DFT-r2SCAN gives a Zn atom (bonded to 5 O; to 4 O without the defect; 2.50 Å from the defect) at interstitial H (charge +1; as a hydroxyl; nearest metals Zn at 2.5 Å, In at 2.6 Å, In at 2.6 Å, In at 3.0 Å and Zn at 3.2 Å) in amorphous oxide of In and Zn in the atomic ratio 5:1 (remark: not checked against measurements; a learned potential made the glass; without the cell's charged background, about 0.2 eV higher per unit of positive charge; with the core hole its sign may differ) an initial-state Zn 1s binding-energy shift (relative to its element's mean in the defect-free film) of 0.31 eV and an initial-state Zn 1s binding-energy shift (relative to the same atom without the defect) of 0.31 eV. r²SCAN+rVV10 gives an O atom (bonded to C and Si, and to Cu of the surface; one of 2 alike) of intact adsorbed SiMe(OMe)3 on clean Cu(111) (coverage 1.14 per nm²) a bond length O-C of 1.44 Å, a bond length O-Si of 1.65 Å, a bond length O-Cu (to the surface) of 2.25 Å and a height above the adsorbate-free surface's top heavy atom of 2.3 Å. DFT (LDA) predicts that B1 SrO with 4 substitutional Be on the Sr sublattice per 16-formula-unit supercell (one quasi-random cell, stress-free, space group P1, pseudocubic axes a ≤ b ≤ c, single domain at 0 K and fixed strain) (remark: the same calculation in r2SCAN+rVV10 missed its lab check) has a mean static permittivity of 12.1, a static permittivity along a of 10.8, a static permittivity along b of 12.9 and a static permittivity along c of 12.6. rev-vdW-DF2 predicts that the reaction Rh(MeCp)(chd)* → Rh(chd)* + (MeCp)* on Rh(211) precovered with 1.7 (MeCp) per nm² (1.78 nm² cell, chd: 1,3-cyclohexadiene) (remark: this method missed its lab check on clean surfaces' barriers; an adsorbed state may be short-lived; the layer has a lower arrangement that the search missed; the barrier may be far too high, as the top wasn't joined to the reactant; no saddle, as the path falls straight to the products) has an energy of the proposed path's top above the adsorbed reactant of 0.38 eV. r²SCAN ΔSCF on HSE06 geometries predicts that an O atom (bonded to 3 Al at 1.77 to 1.80 Å; 2.3 Å from the defect's centre; 2.7 Å into the amorphous Al2O3 from the interface) at an O vacancy (charge 0; 1.7 Å into the amorphous Al2O3 from the interface) in a stack of Al$_2$O$_3$/In$_{0.5}$Ga$_{0.5}$As(001) with the substrate ending in a cation plane (remark: atoms' shifts narrowly missed their lab check; one small model of the interface; the alloy is an ordered stand-in; includes a wider rearrangement of the stack; its carriers may lie in a trap of the stack's own) has a core-level O 1s binding-energy shift (relative to the mean line inside the amorphous Al2O3 without the defect) of 0.86 eV. r²SCAN on r²SCAN+rVV10 geometries gives Zn-doped γ-InSe (space group R3m), 6.25% Zn on the In sublattice, 1.1×10²¹ cm⁻³ (bulk layered crystal, periodic array of neutral dopants, site beside 3 Se and 1 In (in its layer's lower half, along z), at the undoped r2SCAN+rVV10 lattice, site symmetry 3m) (remark: the same calculation in HSE06 missed its lab check; another form is close in energy, and other methods may prefer it) a change from spin-orbit coupling in the optical effective mass (undoped host with as many holes in rigid bands) of 1 %. DFT-r2SCAN predicts that an O atom (bonded to 2 In and 1 Ga; 2.72 Å from the defect) at an O vacancy with one H 2.8 Å away (charge -1; as H on metal; the missing O was bonded to 2 In and 2 Ga; the metals nearest to the vacant site are In at 1.8 Å, Ga at 1.9 Å, In at 2.2 Å, Ga at 2.5 Å and Ga at 3.6 Å) in amorphous oxide of In and Ga in the atomic ratio 2:1 (remark: not checked against measurements; a learned potential made the glass; metals trap two of the electrons, and in HSE06 such forms are almost never as stable as charge +1; includes a lasting rearrangement of the glass; without the cell's charged background, about 0.2 eV higher per unit of positive charge; with the core hole its sign may differ) has an initial-state O 1s binding-energy shift (relative to its element's mean in the defect-free film) of -0.21 eV and an initial-state O 1s binding-energy shift (relative to the same atom without the defect) of -0.09 eV. optB86b-vdW on r²SCAN geometries gives solute Zr atoms in Si$_2$W in I4/mmm, no. 139 (rich limits set by the pure elements or spontaneous vacancies, ignoring other compounds) (remark: the same calculation in r2SCAN missed its lab check; may not be converged with the cell's size; this route is in doubt) an equilibrium activation energy of diffusion by W vacancies, from its most stable site (W-rich) of 9.38 eV and an equilibrium activation energy of diffusion by W vacancies, from its most stable site (Si-rich) of 8.46 eV. HSE06 ΔSCF on r²SCAN geometries predicts that a metal with a share of the trapped electrons at interstitial H (charge -1; with two electrons trapped on metals) in amorphous oxide of In and Ga in the atomic ratio 1:2 (remark: not checked against measurements; a learned potential made the glass; without the cell's charged background, about 0.2 eV higher per unit of positive charge; some sites aren't minima in HSE06; most sites include a lasting rearrangement of the glass; most sites are probably less stable than at charge +1) has a core-level Ga 2p binding-energy shift (relative to its element's mean in the defect-free film, mean over 19 sites where that is Ga) of -0.48 eV, a core-level Ga 2p binding-energy shift (relative to its element's mean in the defect-free film, lowest of 19 sites where that is Ga) of -0.88 eV and a core-level Ga 2p binding-energy shift (relative to its element's mean in the defect-free film, highest of 19 sites where that is Ga) of 0.01 eV. DFT-r2SCAN predicts that an O atom (bonded to 2 In and 1 Ga; 2.43 Å from the defect) at interstitial H (charge -1; as H on metal; nearest metals In at 1.8 Å, Ga at 1.9 Å, In at 2.5 Å, Zn at 2.6 Å and In at 3.2 Å) in amorphous phase of In-Ga-Zn-O with 2:3:1 cation stoichiometry (remark: such values missed their lab check; a learned potential made the glass; usually not the lowest form at this charge) has a quadrupole coupling C_Q of ¹⁷O of 4.87 MHz and a field-gradient asymmetry η of 0.11. r²SCAN+rVV10 predicts that a surface O atom (bonded to 2 Al, and to Al of the adsorbate; accepting an H bond from O; level with the adsorbate-free surface's top heavy atom) beside the adsorbed product of the step O-AlMe(OiPr)* + O3 → O-AlMe(OCMe2-OOOH)* (earlier: AlMe2(OiPr) monomer binds at O-H and loses Me as CH4) on surface-hydroxylated (0001) α-Al$_2$O$_3$ (areal density of bridging OH = 15.3 nm⁻²) (coverage 0.73 per nm²) (remark: the product may have lower forms) has a shortest bond length O-Al of 1.80 Å, a longest bond length O-Al of 1.92 Å, a bond length O-Al (to the adsorbate) of 1.77 Å and a hydrogen-bond length from H to its acceptor (accepted from O) of 2.21 Å. LAK on r²SCAN geometries predicts that an H atom (neighbours In at 1.93 Å (which has 5 O), In at 1.99 Å (5 O); nearest O at 2.63 and 2.69 Å) at an O vacancy holding two H (charge +2; as one H on metal and a hydroxyl; the missing O was bonded to 3 In and 1 Zn; nearest metals In at 2.1 Å, In at 2.2 Å, Zn at 2.7 Å, In at 2.7 Å and Zn at 2.9 Å) in amorphous phase of In-Ga-Zn-O with 3:1:1 cation stoichiometry (remark: such values missed their lab check, which had only other elements; a learned potential made the glass; the sign means little, as η is near 1) has a quadrupole coupling C_Q of ²H of 0.031 MHz and a field-gradient asymmetry η of 0.94. RPBE at r²SCAN's lattice predicts that a H–Al defect pair (H$_\text{i}$–Al$_\text{Si}$) in 3C-CSi (3C polytype, charge 0, Cs symmetry, local vibrational mode: the highest of 3, mainly a stretch of C-H) (remark: rough, as the stretch pulls hard on its neighbours) has a harmonic wavenumber of 2719 cm-1. DFT-r2SCAN predicts that solute Si atoms in AlSc in Pm$\bar{3}$m, no. 221 (rich limits set by the pure elements or spontaneous vacancies, ignoring other compounds) (remark: this method missed its lab check; this route is in doubt) has an equilibrium activation energy of diffusion by Al vacancies, from its most stable site (Sc-rich) of 2.93 eV and an equilibrium activation energy of diffusion by Al vacancies, from its most stable site (Al-rich) of 3.91 eV. DFT-r2SCAN gives the O-doped Σ7 (321)[$\bar{1}$11] symmetric tilt grain boundary of fcc Ir (substituting for Ir, 3.62 solute atoms per nm²) a shortest O-Ir distance of 1.98 Å, a Bader charge of the O solute of -0.80 e and an expansion normal to the boundary, relative to the clean one of -0.05 Å. detailed balance with unit sticking on rev-vdW-DF2 gives adsorbed cyclopentadiene on the Al-terminated (100) facet of NiAl (remark: this method missed its lab check on binding energies) a log10 of the desorption rate constant in s⁻¹ (200 °C) of -9.8, a log10 of the desorption rate constant in s⁻¹ (300 °C) of -4.8 and a log10 of the desorption rate constant in s⁻¹ (400 °C) of -1.4. optB88-vdW//rev-vdW-DF2 predicts that CCHCHCHC(ads) → CCHCHCC(ads) + H(ads) on RuAl(110) with mixed Al/Ru termination (remark: the same calculation in rev-vdW-DF2 missed its lab check) has an activation barrier from the adsorbed reactant of 1.42 eV. PBEsol ΔSCF on HSE06 geometries gives a Si atom (bonded to 2 Si at 2.36 to 2.37 Å and 1 Ge at 2.56 Å; 2.0 Å from the defect's centre; 0.8 Å into the Si from the interface) at a Ge vacancy (charge 0; 0.7 Å into the Si0.5Ge0.5 from the interface) in a stack of Si$_{0.5}$Ge$_{0.5}$ biaxially strained to match the underlying Si(001) substrate (remark: atoms' shifts narrowly missed their lab check; one small model of the interface; includes a wider rearrangement of the stack; atoms move off their sites; the frozen core made Si's shifts 12% too large in test molecules; includes this model's interface dipole) a core-level Si 2p binding-energy shift (relative to the mean line inside the Si0.5Ge0.5 without the defect) of -0.07 eV, an initial-state part of the Si 2p shift (relative to the mean line inside the Si0.5Ge0.5 without the defect) of 0.37 eV and a final-state (screening) part of the Si 2p shift (relative to the mean line inside the Si0.5Ge0.5 without the defect) of -0.44 eV. r²SCAN on HSE06 geometries gives a B–Al defect pair (BSi–AlSi) in sinoite (N$_2$OSi$_2$) (charge 0, spin 1, about C1 symmetry, nucleus: N with 1 B at 1.66 Å and 2 Si at 1.81 to 1.82 Å, 2.64 Å from the atom with the most spin) (remark: in a test radical the isotropic part was over 25% off the all-electron value) an isotropic ¹⁴N hyperfine coupling a of 25.1 MHz and an axial ¹⁴N hyperfine coupling b (A∥ = a + 2b) of 17.4 MHz. DFT-r2SCAN gives a Zn atom (with a share of the trapped electrons; neighbours O at 1.94, 2.02 and 2.20 Å; nearest metal Ga at 2.60 Å; 1.49 Å from the defect) at an O vacancy (charge 0; the missing O was bonded to 1 Ga and 3 Zn; nearest metals Zn at 1.5 Å, Ga at 1.7 Å, Zn at 2.2 Å, Zn at 2.2 Å and Zn at 3.3 Å) in amorphous oxide of Ga and Zn in the atomic ratio 1:2 (remark: not checked against measurements; a learned potential made the glass; with the core hole its sign may differ) an initial-state Zn 1s binding-energy shift (relative to its element's mean in the defect-free film) of 0.62 eV and an initial-state Zn 1s binding-energy shift (relative to the same atom without the defect) of 0.97 eV. PW6B95-D3(BJ)//ωB97X-D3(BJ) gives the gas-phase formation of CrO$_2$ClI and AlClI$_2$ from CrO$_2$Cl$_2$ and AlI$_3$ via ligand exchange (remark: not checked against measurements) a reaction enthalpy at 298 K of -23.0 kJ/mol. ωB97X-D3(BJ) gives the transition state of the gas-phase ligand exchange Ru(CH2CHCH2)2(cod) + Al(CH3)3 → Ru(CH2CHCH2)(CH3)(cod) + Al(CH2CHCH2)(CH3)2 (singlet path, step 1 of 2; cod: 1,5-cyclooctadiene) a magnitude of the imaginary frequency of 104 cm-1 and a total Hirshfeld charge on the first reactant's atoms of 0.15 e. harmonic transition-state theory on RPBE//rev-vdW-DF2 gives the reaction CH2C(C)CH* → CH2CC* + CH* on Al/Cu-terminated η2-CuAl(001) (axes b < c < a) a log10 of the forward rate constant in s⁻¹ (200 °C) of -2.6, a log10 of the forward rate constant in s⁻¹ (300 °C) of 0.2, a log10 of the forward rate constant in s⁻¹ (400 °C) of 2.1 and a log10 of the backward rate constant in s⁻¹ (300 °C, per site at unit coverages) of -1.5. r²SCAN on HSE06 geometries gives a N–Al defect pair (NO–AlIn) in bixbyite In$_2$O$_3$ (charge 0, spin 1/2, on the In site with 6 O at a mean 2.18 Å, about C1 symmetry, nucleus: O with 4 In at 2.16 to 2.21 Å, 2.86 Å from the atom with the most spin) (remark: in a test radical the isotropic part was over 25% off the all-electron value) an isotropic ¹⁷O hyperfine coupling a of -11.1 MHz and an axial ¹⁷O hyperfine coupling b (A∥ = a + 2b) of -6.87 MHz. binary-encounter-Bethe (BEB) theory on G0W0 levels//ωB97X-D3(BJ) gives gaseous SiBr4 (name: silicon tetrabromide) (remark: not checked against measurements) a total electron-impact ionization cross section at 100 eV of 17.9 Å², a total electron-impact ionization cross section at 200 eV of 13.3 Å², a total electron-impact ionization cross section at 500 eV of 7.41 Å² and a total electron-impact ionization cross section at 1000 eV of 4.39 Å². DFT-r2SCAN predicts that an In atom (bonded to 5 O; 2.43 Å from the defect) at interstitial H (charge -1; as a hydroxyl; nearest metals In at 2.4 Å, Ga at 2.5 Å, In at 2.5 Å, In at 2.6 Å and Zn at 2.7 Å) in amorphous phase of In-Ga-Zn-O with 4:1:1 cation stoichiometry (remark: such values missed their lab check, which had only other elements; a learned potential made the glass; it may ionize in a larger cell; metals trap two of the electrons, and in HSE06 such forms are almost never as stable as charge +1; includes a lasting rearrangement of the glass) has a quadrupole coupling C_Q of ¹¹⁵In of -176 MHz and a field-gradient asymmetry η of 0.28. a mean-field microkinetic model on RPBE//rev-vdW-DF2 (worse than guessing on published processes) predicts that thermal ALD of TiSi on Si-terminated TiSi(210) (axes b < c < a) from Ti(N(CH3)2)3Cp, then SiH3Cl (doses: 10 Pa for 2 s then 100 Pa for 10 s, with 5 s purges) (remark: this model missed its lab check; the model has no sink for the precursor's carbon, so any that stays limits growth; no growth of TiSi; that may be false, as this functional puts deposition too far uphill) has a net Si growth per cycle (400 °C) of 0.00 atoms/nm² and a net Ti growth per cycle (400 °C) of 0.00 atoms/nm². rev-vdW-DF2 with HSE06 band edges predicts that La substituting for Al (LaAl) in Al$_3$As$_4$In in P$\bar{4}$3m, no. 215 (an ordered alloy, with the pure elements as reservoirs) (remark: not converged with the cell's size; not checked against measurements) has a formation energy with Fermi level in mid gap of 0.40 eV and a most stable charge with Fermi level in mid gap of 0.00 e. r²SCAN on HSE06 geometries gives Ag in an interstitial position (Ag$_\text{i}$) in monoclinic HfO$_2$ in P2$_1$/c, no. 14 (charge 0, spin 1/2, about C1 symmetry, nucleus: Hf with 7 O at 2.03 to 2.30 Å, 4.36 Å from the atom with the most spin) (remark: hardly checked against measurements for such a metal; this charge is never the stable one; the orbital term is left out, and may be large; the isotropic part lacks core polarization) an isotropic ¹⁷⁷Hf hyperfine coupling a of 35.9 MHz and an axial ¹⁷⁷Hf hyperfine coupling b (A∥ = a + 2b) of 0.89 MHz. r²SCAN ΔSCF on r²SCAN+rVV10 geometries predicts that a C atom (bonded to 2 O, and to O and Zr of the surface) of intact adsorbed CO2 on bare m-ZrO$_2$($\bar{1}$11) surface (coverage 0.75 per nm²) (remark: its lab check passed, but had no case like this; less sure, as electrons probably drifted into a level that the hole pulls down) has a core-level C 1s binding energy (from the vacuum level of the adsorbate-free surface, calibrated to one measured line) of 294.55 eV. HSE06 on r²SCAN geometries gives a Ga atom (neighbours O at 1.86, 1.89, 1.97 and 2.16 Å; H at 1.65 Å; nearest metal In at 2.90 Å; 1.65 Å from the defect) at an O vacancy holding two H (charge 0; as two H on metals; the missing O was bonded to 2 In and 2 Ga; nearest metals Ga at 2.2 Å, Ga at 2.2 Å, In at 2.3 Å, In at 2.8 Å and In at 3.4 Å) in amorphous oxide of In and Ga in the atomic ratio 1:1 (remark: such values missed their lab check; a learned potential made the glass) a quadrupole coupling C_Q of ⁷¹Ga of -23.6 MHz and a field-gradient asymmetry η of 0.73. optB88-vdW//rev-vdW-DF2 gives the reaction CH3* → CH2* + H* on Si-terminated PtSi(011) (axes b < a < c) precovered with 3.8 CH3 per nm² (1.58 nm² cell) (remark: the same calculation in rev-vdW-DF2 missed its lab check on clean surfaces' barriers) an activation barrier from the adsorbed reactant of 1.88 eV, a reverse activation barrier from the separately adsorbed products of 1.10 eV and an energy of the transition state less that on the clean surface, both relative to the gas of 0.03 eV.